DFT results

hybrid DFT (HSE06) gives tetragonal Li2GeBr4 (space group No. 139) a theoretical smallest valence-to-conduction band gap at the same k-point of 1.757 eV and a hole effective mass mh* harmonically averaged over directions of 0.182 m_0.
rVV10 predicts that tetragonal FeRh4ZnSn2 intermetallic (space group No. 123) (remark: not the ground state) has a bulk elastic modulus of 167 GPa.
PET-OMat-S (machine-learned potential) gives tetragonal WIrCu intermetallic (space group No. 107) a cell volume per atom of 14.3 A^3/atom.
DFT-PBEsol predicts that tetragonal MgGa6Al intermetallic (space group No. 123) (7.5 GPa) has a density of electronic states g(E) within roughly 0.2 eV on either side of the Fermi level of 0.353 states/eV per atom.
DFT-PBEsol gives In8O8Te3S (space group P4/mmm) a cell volume per atom of 16.9 A^3/atom.
DFT (r2SCAN) predicts that orthorhombic ZnSiP2 (space group No. 33) (uniaxial [100] strain of +0.75%) has a cell volume per atom of 19.0 A^3/atom.
r2SCAN+D3(BJ) gives orthorhombic CuBiO2 (copper bismuth oxide) (space group No. 28) (remark: doubtful: it includes the strain energy of another functional's geometry) a formation energy per atom of -0.78 eV/atom.
LMBJ gives tetragonal NaAgTlAlS4 (space group No. 82) a hole effective mass mh* harmonically averaged over directions of 1.853 m_0.
r2SCAN+rVV10 predicts that cubic NbMnIrAl intermetallic (space group No. 216) has a cell volume per atom of 14.0 A^3/atom.
PET-MAD-S 1.6 (machine-learned potential) gives Hf3Pd2Al3 (space group P-62m) (-3% uniaxial strain along [1-100]) a cell volume per atom of 18.0 A^3/atom.
DFT (r2SCAN) gives orthorhombic Na2TlInBr4 (sodium thallium indium bromide) (space group No. 74) (remark: doubtful: it includes the strain energy of another functional's geometry) a formation energy per atom of -1.40 eV/atom.
optB88-vdW gives monoclinic C14H12F4Br2N2 (space group No. 14) an effective mass of electrons of 2.92 m_0.
hybrid DFT (HSE06) gives RbZnCdBO3Cl2 (space group R3) (at 0.5 GPa) a lattice parameter along the a axis of 5.113 Å, a lattice parameter c of 28.03 Å, a calculated density of 3.085 g/cm^3, a nearest-neighbor distance averaged over all atoms of 1.960 Å and a mean distance between the rubidium site and the 6 closest atoms of 3.306 Å.
N12-SX gives 1T-NbSe2 (+2.4% strain along the [11-20] axis, no transverse cell relaxation) a density of electronic states g(E) within roughly 0.2 eV on either side of the Fermi level of 0.479 states/eV per atom and a mean Fermi velocity ⟨vF⟩ of 5.914 10⁵ m/s.
HSE06+D3(BJ) predicts that NbMo2S3Se3 (space group P3m1) (-1% uniaxial strain along [1-100]) has a theoretical bandgap of 0.00 eV.
DFT-PBEsol gives cubic ordered Cd0.25Hg0.75S (space group No. 215) a vL (polycrystal) of 3.447 km s⁻¹, a polycrystalline transverse sound velocity of 1.525 km s⁻¹ and a Debye temperature derived from elastic moduli of 174.5 K.
DFT (r2SCAN) predicts that Ba3In2O6 (space group I4/mmm) (+0.75% uniaxial strain along [100]) has a hole effective mass mh* harmonically averaged over directions of 0.926 m_0, a total energy per atom referenced to zero strain of 0.173 meV/atom and a uniaxial stress (+ tensile, − compressive) of 0.501 GPa.
DFT-PBEsol gives Ba2Zn2Ge (space group C2/c) (remark: without LO-TO splitting) a maximum zone-center phonon frequency (no LO-TO splitting) of 172 cm⁻¹.
SevenNet-l3i5 (machine-learned potential) gives monoclinic SrCaCu4O6 (strontium calcium copper oxide) (space group No. 11) a shear modulus (VRH average) of 22.17 GPa, a VRH Young's modulus of 58.23 GPa, a νH of 0.313, a vL (polycrystal) of 4.146 km s⁻¹, a polycrystalline transverse sound velocity of 2.162 km s⁻¹ and a Debye temperature derived from elastic moduli of 299.2 K.
DFT-PBEsol gives monoclinic RbAsBr4 (space group No. 5) a theoretical bandgap of 2.29 eV.
DD-r2SCANH gives tetragonal IrSi4O10 (space group No. 130) (same cell size and shape as CoSi4O10) a net magnetic moment μ of 0.20 μB per atom.
DFT (LDA) gives AlSbSe (space group P21/m) an effective mass of electrons of 0.62 m_0.
hybrid DFT (HSE06) gives trigonal Na2Ta2Se3S (space group No. 156) a cell volume per atom of 19.4 A^3/atom.
DFT (LDA) gives tetragonal KSrAs (potassium strontium arsenide) (space group No. 129) a lowest optical phonon frequency at Γ (imaginary shown as negative) of 19.34 cm⁻¹.
PET-MAD-S 1.6 (machine-learned potential) predicts that rhombohedral AuVS2 (gold vanadium sulfide) (space group No. 166) (remark: without LO-TO splitting) has a maximum zone-center phonon frequency (no LO-TO splitting) of 459 cm⁻¹.
OFR2 gives tetragonal ordered In0.5Ga0.5Sb (space group No. 115) a density of electronic states g(E) within roughly 0.2 eV on either side of the Fermi level of 0.384 states/eV per atom and a mean Fermi velocity ⟨vF⟩ of 10.17 10⁵ m/s.
hybrid DFT (HSE06) gives tetragonal TaCoGe2 (tantalum cobalt germanide) (space group No. 129) a formation energy per atom of -0.14 eV/atom.
When unstrained MgSe (zincblende, F-43m) is measured, the band gap is 4.0 eV. hybrid DFT (HSE06) predicts that zinc blende MgSe (applied [001]–[110] shear of +3.38%) has a theoretical smallest valence-to-conduction band gap at the same k-point of 3.487 eV, a hole effective mass mh* harmonically averaged over directions of 0.561 m_0, a total energy per atom referenced to zero strain of 2.397 meV/atom and a stress in shear of 0.862 GPa.
AM05 gives alpha-NaN3 a cell volume per atom of 15.3 A^3/atom.
DFT-PBEsol predicts that orthorhombic Ni4Cu3Ag2 intermetallic (space group No. 44) has a density of electronic states g(E) within roughly 0.2 eV on either side of the Fermi level of 1.074 states/eV per atom, a DOS spin polarization near EF of -33.43 % and a maximum site-projected spin moment of 0.177 μB.
DFT-PBEsol gives orthorhombic Cs2Rh2NiS4 (cesium rhodium nickel sulfide) (space group No. 69) a density of electronic states g(E) within roughly 0.4 eV on either side of the Fermi level of 0.637 states/eV per atom, a DOS spin polarization near EF of -5.96 % and a maximum site-projected spin moment of 0.140 μB.
DFT (r2SCAN) gives YGaF6 (space group Fm-3m) a shear modulus (VRH average) of 40.90 GPa, a VRH Young's modulus of 107.9 GPa, an elastic stiffness constant C11 of 250.1 GPa, an elastic stiffness constant C12 of 23.66 GPa and an elastic stiffness constant C44 of 17.28 GPa.